First-principles data

With r2SCAN, we obtain for an O atom (of a hydroxyl; neighbours Ga at 1.90 Å (which has 3 O), Zn at 1.96 Å (4 O); H at 1.008 Å; 1.01 Å from the defect) at interstitial H (charge -1; as a hydroxyl; nearest metals Ga at 2.2 Å, Ga at 2.4 Å, Zn at 2.4 Å, Zn at 2.6 Å and Zn at 2.7 Å) in non-crystalline Ga-Zn oxide of metal composition Ga:Zn = 1:1 (remark: such values missed their lab check; a learned potential made the glass; metals trap two of the electrons, and in HSE06 such forms are almost never as stable as charge +1; includes a lasting rearrangement of the glass) a quadrupole coupling C_Q of ¹⁷O of 4.49 MHz and a field-gradient asymmetry η of 0.39.
With r²SCAN on HSE06 geometries, we obtain for the hydrogen interstitial neighboring the hydrogen interstitial in sinoite (disilicon dinitride oxide) (charge +1, spin 1/2, about C1 symmetry, nucleus: N with 1 H at 1.06 Å and 3 Si at 1.82 to 1.84 Å, 2.55 Å from the atom with the most spin) (remark: this charge is never the stable one) a quadrupole coupling eQVzz/h of ¹⁴N of 1.30 MHz and a net spin on the atom (in its Voronoi cell) of 0.057 electrons.
Calculations on the gas-phase reaction Ti(NEtMe)(OMe)3 → TiH(OMe)3 + MeN=CHMe with ωB97M-V//PBE0-D3(BJ) (remark: not checked against measurements) yield an activation enthalpy at 298 K (one step) of 170.4 kJ/mol, a Gibbs energy of activation at 298 K and 1 bar (one step) of 177 kJ/mol, a Gibbs energy of activation at 500 K and 1 bar (one step) of 180 kJ/mol and a Gibbs energy of activation at 700 K and 1 bar (one step) of 181 kJ/mol.
With HSE06, we obtain for an O vacancy holding one H in amorphous In-Ga-Zn oxide (In:Ga:Zn = 3:2:1) (mean over 3 sites with 2 In + 1 Ga + 1 Zn around the site) (remark: a learned potential made the glass; not checked against measurements; in r2SCAN it would probably ionise first at some sites) a lowest single-hop barrier (charge +1, H moves among the metals) of 1.15 eV.
With r2SCAN, we obtain for interstitial C in ceria (CeO2) (space group Fm-3m) (remark: this charge state isn't settled) a distance from the C atom to its nearest neighbour, O (charge +4) of 1.28 Å, a distance from the C atom to its nearest neighbour, O (charge +3) of 1.29 Å and a distance from the C atom to its nearest neighbour, O (charge 0) of 1.38 Å.
Calculations on one CO molecule in Si₄O₅N₂ glass (at one cell's bottleneck, in a ring of 6 Si, 3 N and 3 O atoms, centred 2.05 Å from the nearest atom of the undisturbed glass, closest contact O to O 2.47 Å, at the transition state) with r²SCAN+rVV10 (remark: a learned potential made the glass; for the intact gas, which may also react with the glass) yield a harmonic wavenumber of the guest with the glass held still (highest mode) of 2140 cm-1, a harmonic wavenumber of the guest with the glass held still (2nd highest mode) of 300 cm-1, a harmonic wavenumber of the guest with the glass held still (3rd highest mode) of 290 cm-1, a harmonic wavenumber of the guest with the glass held still (4th highest mode) of 260 cm-1 and a harmonic wavenumber of the guest with the glass held still (5th highest mode) of 250 cm-1.
With r²SCAN+rVV10, we obtain for the reaction [CH3O3S]* + MoCl5 → Cl* + [CH3O3S]MoCl4 at a full inhibitor layer of methanesulfonic acid (bound by MeSO3H + OH* → CH3SO3* + H2O; 3.6 per nm²), less one molecule per cell, on amorphous Al₂O₃ film surface with an areal OH density of 7.2/nm² (1.11 nm² surface unit cell) (remark: not checked against measurements; one patch of a glass that a learned potential made; the slab has a lower form) a reaction energy (from the separated reactants to the separated products) of 0.59 eV.
With r²SCAN+rVV10, we obtain for the β-Si₃N₄(0001) surface bearing 6.0 NH₂ and 6.0 NH per nm², with adsorbed ClF₃ (molecularly adsorbed at 0.67 per nm²) (remark: at best metastable, as a reacted form is lower in r2SCAN+rVV10) a deformation energy of the surface of 0.48 eV, a deformation energy of the adsorbate of 0.57 eV, an interaction energy of the deformed adsorbate and surface of -2.39 eV, a nonlocal dispersion term of the adsorption energy of -0.22 eV, a zero-point energy change on adsorption of 0.00 eV and a highest harmonic wavenumber of the adsorbate of 607 cm-1.
Calculations on the band of the wag of SH2 bonded to Zn (mixed with the bend of SH bonded to Zn; rock of SH2 bonded to Zn; the higher in wavenumber of 2 such; one mode per cell) on mixed adlayer of H₂S, SH and H on sphalerite-structure ZnS(110), formed by adsorbing one molecule per top-layer Zn and dissociating a third of the molecules (1.2 nm² supercell) with r²SCAN+rVV10 yield a harmonic wavenumber of 623 cm-1 and a harmonic wavenumber with D in place of H of 450 cm-1.
Calculations on the reaction cymene* → cyclo[C(C(CH3)2)CHCHC(CH3)CHCH]* + H* on Ru(0001) (cymene: p-cymene) with r²SCAN+rVV10//rev-vdW-DF2 (remark: not checked against measurements) yield a reaction energy (each species adsorbed separately) of -0.73 eV.
Calculations on wurtzite GaN with Gd on 33.3% of the cation sites (stress-free, one quasi-random Ga32Gd16N48 cell, uniform polarization reversal through the layered hexagonal structure) with HSE06 on r²SCAN+rVV10 geometries (remark: 4f levels left out) yield a computed band gap (at the transition state) of 2.20 eV.
With r²SCAN+rVV10, we obtain for the reaction AlMe2(OiPr) → AlMe(OiPr)* + Me* (AlMe2(OiPr) = isopropoxodimethylaluminium) on amorphous HfO₂ film surface with an areal OH density of 6.7/nm² (1.19 nm² surface unit cell) (remark: not checked against measurements; one patch of a glass that a learned potential made) a reaction energy (from the separated reactants to the adsorbed products) of -2.30 eV.
With HISS, we obtain for oxygen interstitial defect in amorphous In-Ga-Zn oxide of metal composition In:Ga:Zn = 1:1:2 (at a site where it rests at charge 0 as a peroxide ion, with O bonded to Ga at 1.93 Å, In at 2.19 Å, and O bonded to In at 2.07 Å, Zn at 2.20 Å, Fermi level at the conduction band minimum, against ½O2) (remark: a learned potential made the glass; not checked against measurements, and a related check on crystals missed; one site in one model) a formation energy (charge 0) of 1.13 eV and a formation energy (charge -2) of -1.60 eV.
Calculations on the reaction [CHO2]* + Hf(NMe2)4 → NMe2* + [CHO2]Hf(NMe2)3* (Hf(NMe2)4 = tetrakis(dimethylamido)hafnium) at a full inhibitor layer of HCOOH (bound by HCOOH → CHO2* + ½ H2; 6.7 per nm²) on clean copper (111) surface (1.48 nm² surface unit cell, gas-phase pressure of 10 Pa) with transition-state theory on optB88-vdW//r²SCAN+rVV10 (remark: not checked against measurements; from a constrained structure, not a true saddle; with estimated vibrations) yield a log10 of the rate constant of the reaction from the adsorbed state in s⁻¹ (250 °C) of 2.5.
With optB88-vdW//rev-vdW-DF2, we obtain for Sc(CH3NC(CH3)NCH2) adsorbed on Sc/Si-terminated ScSi(010) (axes c < a < b) (remark: the same calculation in rev-vdW-DF2 missed its lab check) a formation energy (against Sc(s), CH4(g), NH3(g) and H2(g)) of 2.62 eV.
With HSE06 ΔSCF on r²SCAN geometries, we obtain for interstitial carbon neighboring the oxygen interstitial in 4H-silicon carbide (4H polytype, charge +2, on the C site with 4 Si at 1.88 to 1.90 Å, atom: O with 1 C at 1.47 Å and 2 Si at 1.67 to 1.73 Å, part of the defect) (remark: such values missed their lab check) a core-level O 1s binding-energy shift (relative to O on C's site at charge +2) of 0.10 eV.
With RPBE, we obtain for interstitial N in HfAl (space group Cmcm) (remark: not checked against measurements) a formation energy relative to that of N's most stable site (extreme Hf-rich limit, where a native defect costs no energy) of 0.00 eV, a formation energy relative to that of N's most stable site (extreme Al-rich limit, where a native defect costs no energy) of 0.00 eV and a formation energy relative to that of N's most stable site (chemical potentials midway between their two extremes) of 0.00 eV.
With r2SCAN, we obtain for interstitial Ti in wurtzite GaN (space group P63mc) (net spin 1 μB at charge +3 and 2 μB at charge +2) (remark: one vibration describes it poorly; such values missed their lab check) a Huang Rhys factor (charge +3, from the geometry of charge +2) of 34, an effective phonon energy (charge +3, along the +3/+2 configuration coordinate) of 18 meV, an effective phonon energy (charge +2, along the +3/+2 configuration coordinate) of 19 meV and an emission width at 0 K (hole capture at charge +2) of 0.28 eV.
With PBEsol ΔSCF on r²SCAN+rVV10 geometries, we obtain for a surface Mo atom (bonded to O and 10 Mo, and to Cl of the adsorbate; 1.1 Å below the adsorbate-free surface's top heavy atom; one of 2 alike) beside reacted AlCl3 (split into AlCl2 (on O) and Cl (on Mo)) on 0.5 ML O(3-fold hollow)/Mo(110)-(2×1) (surface coverage 0.89 nm⁻²) (remark: its lab check passed, but had no case like this; other products may be lower) a core-level Mo 3d5/2 binding energy (from the Fermi level, calibrated to one measured line) of 228.08 eV and a core-level Mo 3d5/2 binding-energy shift (relative to the substrate's own line) of 0.18 eV.
Calculations on the recoil ejection of SiCl from the surface of Si(111), with one H on each top Si atom, then modified (H replaced by Cl: 5.2 per nm²) (kick along the outward normal to the group SiCl as a whole, which has 3 Si-Si bonds to the surface and whose Si lies 2.07 Å below the highest atom, 1.15 nm² cell at 0 K, one trajectory after a recoil of 8.998 eV) with r²SCAN molecular dynamics yield a magnetic moment within the SiCl's atomic spheres (at 129.84 fs) of 0.27 μB.
Calculations on the reaction Si2Cl6* → 2 SiCl3* on Si-terminated C54-TiSi2(111) with harmonic transition-state theory on r²SCAN+rVV10//rev-vdW-DF2 (remark: the same calculation in rev-vdW-DF2 missed its lab check on barriers; only an estimate, as no saddle converged) yield a log10 of the forward rate constant in s⁻¹ (200 °C) of 0.9, a log10 of the forward rate constant in s⁻¹ (300 °C) of 3.1, a log10 of the forward rate constant in s⁻¹ (400 °C) of 4.6, a log10 of the backward rate constant in s⁻¹ (300 °C, per site at unit coverages) of -6.9 and a log10 of the reaction probability per collision from the gas (300 °C) of -10.0.
With transition-state theory on rev-vdW-DF2//r²SCAN+rVV10, we obtain for the reaction O-H* + MoO2Cl2 → O-MoO2Cl* + HCl at a full inhibitor layer of (dimethylamino)trimethylsilane (bound by SiMe3(NMe2) + H* → SiC3H9* + C2H7N; 2.8 per nm²), less one molecule per cell, on amorphous SiO₂ film surface with an areal OH density of 4.1/nm² (1.45 nm² surface unit cell, gas-phase pressure of 10 Pa) (remark: not checked against measurements; one patch of a glass that a learned potential made; the slab has a lower form; with estimated vibrations) a Arrhenius activation energy of the reaction from the adsorbed state (400 °C) of 0.75 eV, a log10 of the rate constant of the reaction from the adsorbed state in s⁻¹ (400 °C) of 7.6, a log10 of the reverse rate constant in s⁻¹ (400 °C) of 9.5, a Arrhenius activation energy of desorption of the gaseous product (400 °C) of 0.26 eV, a log10 of the rate constant of desorption of the gaseous product in s⁻¹ (400 °C) of 13.0 and a log10 of the reaction probability per collision (400 °C) of -7.0.
Calculations on gaseous PbH2⁺ (doublet, in loosely held pieces, cation of: lead dihydride) with ωB97X-D3(BJ) yield a shortest Pb-H distance of 2.535 Å and a H-Pb-H angle of 17 degrees.
With r²SCAN+rVV10, we obtain for HfO₂ in the tetragonal P42/nmc structure with Sc replacing 6.25% of the cations, charge-balanced by vacancies on 1.56% of the O sites (stress-free, Hf₃₀Sc₂O₆₃ SQS supercell, one configuration) a volume per cation site of 32.80 Å³.